Calculated properties

- amorphous InGaZnO4 (cooled at 3 K/ps), In atom (bonded to 5 O; 3.21 Å from the defect) at interstitial H (charge -1; as H on metal; nearest metals In at 1.9 Å, Zn at 1.9 Å, Zn at 2.5 Å, In at 3.2 Å and In at 3.3 Å): LAK on r²SCAN geometries (remark: such values missed their lab check, which had only other elements; a learned potential made the glass; usually not the lowest form at this charge; includes a lasting rearrangement of the glass) ¹¹⁵In quadrupolar coupling constant C_Q 345 MHz
- amorphous In-Ga-Zn-O (In:Ga:Zn = 3:1:1), In atom (bonded to 6 O; 3.89 Å from the defect) at interstitial H (charge +1; as a hydroxyl; nearest metals In at 2.6 Å, In at 2.6 Å, In at 3.0 Å, Ga at 3.2 Å and In at 3.8 Å): r2SCAN (remark: such values missed their lab check, which had only other elements; a learned potential made the glass) ¹¹⁵In quadrupolar coupling constant C_Q -241 MHz, EFG tensor asymmetry 0.47
- amorphous In-Ga-Zn-O (In:Ga:Zn = 2:1:1), In atom (bonded to 5 O at 2.04 to 2.45 Å), defect-free, quenched sample 3: HSE06 on r²SCAN geometries (remark: such values missed their lab check, which had only other elements; a learned potential made the glass; the sign means little, as η is near 1) ¹¹⁵In quadrupolar coupling constant C_Q -203 MHz
- amorphous In-Ga-Zn-O (In:Ga:Zn = 2:2:1), In atom (bonded to 5 O at 2.08 to 2.58 Å), defect-free, quenched sample 5: r²SCAN with semicore states (remark: such values missed their lab check, which had only other elements; a learned potential made the glass) ¹¹⁵In quadrupolar coupling constant C_Q -213 MHz
- amorphous oxide of In and Ga in the atomic ratio 3:1, In atom (bonded to 5 O; 3.48 Å from the defect) at an O vacancy (charge +2; the missing O was bonded to 2 In and 1 Ga; nearest metals In at 2.5 Å, In at 2.6 Å, Ga at 2.9 Å, Ga at 3.1 Å and In at 3.5 Å): HSE06 on r²SCAN geometries (remark: such values missed their lab check, which had only other elements; a learned potential made the glass; the sign means little, as η is near 1) ¹¹⁵In quadrupolar coupling constant C_Q -390 MHz
- amorphous In-Ga-Zn-O (In:Ga:Zn = 1:1:2), In atom (bonded to 5 O; 2.76 Å from the defect) at interstitial H (charge +1; as a hydroxyl; nearest metals Zn at 2.2 Å, Zn at 2.5 Å, In at 2.6 Å, In at 2.8 Å and In at 2.8 Å): r2SCAN (remark: such values missed their lab check, which had only other elements; a learned potential made the glass) ¹¹⁵In quadrupolar coupling constant C_Q -216 MHz, EFG tensor asymmetry 0.85
- amorphous In-Ga-Zn-O (In:Ga:Zn = 10:1:1), In atom (bonded to 5 O; 3.51 Å from the defect) at an O vacancy holding one H (charge -1; as H on metal; the missing O was bonded to 3 In; nearest metals Ga at 1.6 Å, In at 2.1 Å, In at 2.1 Å, In at 2.2 Å and In at 3.9 Å): HSE06 on r²SCAN geometries (remark: such values missed their lab check, which had only other elements; a learned potential made the glass; it may ionize in a larger cell; metals trap two of the electrons, and in HSE06 such forms are almost never as stable as charge +1) ¹¹⁵In quadrupolar coupling constant C_Q 196 MHz
- amorphous In-Ga-Zn oxide (In:Ga:Zn = 2:1:2), In atom (with a share of the trapped electrons; neighbours O at 2.16, 2.18, 2.35, 2.46 and 2.47 Å; nearest metal In at 2.81 Å; 4.37 Å from the defect) at interstitial H (charge -1; as a hydroxyl; nearest metals Ga at 2.3 Å, In at 2.4 Å, Zn at 2.7 Å, In at 2.7 Å and Zn at 2.8 Å): HSE06 on r²SCAN geometries (remark: such values missed their lab check, which had only other elements; a learned potential made the glass; it may ionize in a larger cell; metals trap two of the electrons, and in HSE06 such forms are almost never as stable as charge +1) ¹¹⁵In quadrupolar coupling constant C_Q -363 MHz, EFG tensor asymmetry 0.47
- amorphous In-Ga oxide (In:Ga = 2:1), In atom (with a share of the trapped electrons; neighbours O at 2.12, 2.18, 2.34 and 2.49 Å; nearest metal In at 2.79 Å; 3.41 Å from the defect) at interstitial H (charge -1; as a hydroxyl; nearest metals Ga at 2.4 Å, In at 2.4 Å, Ga at 2.4 Å, In at 2.7 Å and Ga at 2.7 Å): LAK on r²SCAN geometries (remark: such values missed their lab check, which had only other elements; a learned potential made the glass; the structure isn't a minimum in HSE06; metals trap two of the electrons, and in HSE06 such forms are almost never as stable as charge +1) ¹¹⁵In quadrupolar coupling constant C_Q -472 MHz, EFG tensor asymmetry 0.09
- amorphous In-Ga-Zn oxide (In:Ga:Zn = 4:2:3), In atom (bonded to 6 O; 2.58 Å from the defect) at interstitial H (charge +1; as a hydroxyl; nearest metals Zn at 2.3 Å, In at 2.6 Å, In at 2.6 Å, Zn at 2.6 Å and In at 3.0 Å): r2SCAN (remark: such values missed their lab check, which had only other elements; a learned potential made the glass; the structure isn't a minimum in HSE06; includes a lasting rearrangement of the glass) ¹¹⁵In quadrupolar coupling constant C_Q 161 MHz, EFG tensor asymmetry 0.42